First-principles data

* CaFeTeO<sub>6</sub> in P312: r2SCAN+U (remark: the magnetic order is undecided) largest atomic moment 3.39 μB, magnetisation 0.41 T, lead of parallel spins over the best other order 0.0 meV per magnetic atom
* MnNiSi in P63/mmc: r2SCAN largest atomic moment 3.43 μB, magnetisation 0.00 T, size of the spin polarisation at Fermi level 0.00 %, lead of parallel spins over the best other order -21 meV per magnetic atom [measured: MnNiSi (Pnma): saturation moment per atom = 0.773 μB (300 K, at 20 kOe)]
* Cu<sub>2</sub>NiGeO<sub>5</sub> in C2/m: r2SCAN+U (remark: the magnetic order is undecided) largest atomic moment 1.70 μB, magnetisation 0.22 T, lead of parallel spins over the best other order -11 meV per magnetic atom
* lanthanum iridium oxide (LaIr<sub>2</sub>O<sub>6</sub>) in P-31m: r2SCAN largest atomic moment 0.63 μB, magnetisation 0.00 T, lead of parallel spins over the best other order -7 meV per magnetic atom
* rubidium lanthanum manganese oxide (RbLa<sub>2</sub>Mn<sub>2</sub>O<sub>7</sub>) in I4/mmm: r2SCAN largest atomic moment 2.87 μB, magnetisation 0.00 T, size of the spin polarisation at Fermi level 0.00 %, lead of parallel spins over the best other order -7 meV per magnetic atom
* MnPd<sub>2</sub>Cu<sub>5</sub> intermetallic in Pbam: OFR2 largest atomic moment 3.80 μB, magnetisation 0.00 T, size of the spin polarisation at Fermi level 0.00 %, lead of parallel spins over the best other order -46 meV per magnetic atom
* FeCo4Ni4 in I4/mmm: r2SCAN largest atomic moment 2.97 μB, magnetisation 1.54 T, size of the spin polarisation at Fermi level 73 %, lead of parallel spins over the best other order 123 meV per magnetic atom
* CaV4O10 in Pmm2: r2SCAN+U largest atomic moment 0.69 μB, magnetisation 0.00 T, lead of parallel spins over the best other order -23 meV per magnetic atom